1. o-HfO2 (No. 29), lanthanum dopant on a hafnium site, charge +1, spin 1, about C1 symmetry, nucleus: O with 1 O at 2.08 Å and 4 Hf at 2.20 to 2.30 Å, 6.36 Å from the atom with the most spin: HSE (remark: a lower, rearranged state exists; the defect's images may have set the spin's place; the electron may be partly the host's own) isotropic part of the ¹⁷O hyperfine tensor -34.6 MHz, anisotropic part b of the ¹⁷O hyperfine interaction (A∥ = a_iso + 2b) -31.7 MHz, ¹⁷O quadrupolar coupling constant CQ -6.15 MHz, asymmetry parameter η 0.25, spin-up minus spin-down electron count in the atom's Voronoi cell 0.385 electrons, s-projected spin magnetization within the atom's PAW sphere 0.011 electrons
2. monoclinic ZrO2 (No. 14), defect pair of a scandium dopant on a zirconium site and a gallium dopant on a zirconium site, charge -1, spin 1/2, about C1 symmetry, nucleus: O with 1 Ga at 1.92 Å and 2 Zr at 2.03 to 2.15 Å, 2.73 Å from the atom with the most spin: PBEsol on HSE06 geometries (remark: this charge is never the stable one) isotropic part of the ¹⁷O hyperfine tensor -3.71 MHz, anisotropic part b of the ¹⁷O hyperfine interaction (A∥ = a_iso + 2b) -8.26 MHz, ¹⁷O quadrupolar coupling constant CQ -1.84 MHz, spin-up minus spin-down electron count in the atom's Voronoi cell 0.051 electrons
3. α-Al2O3, defect pair of a zinc dopant on an aluminum site and an yttrium dopant on an aluminum site, charge +2, spin 3/2, about C1 symmetry, nucleus: O with 3 Al at 1.90 to 1.96 Å, 2.81 Å from the atom with the most spin: HSE (remark: the ground state is unsure) isotropic part of the ¹⁷O hyperfine tensor -17.2 MHz, anisotropic part b of the ¹⁷O hyperfine interaction (A∥ = a_iso + 2b) -36.6 MHz, ¹⁷O quadrupolar coupling constant CQ -11.0 MHz, asymmetry parameter η 0.20, spin-up minus spin-down electron count in the atom's Voronoi cell 0.686 electrons, s-projected spin magnetization within the atom's PAW sphere 0.011 electrons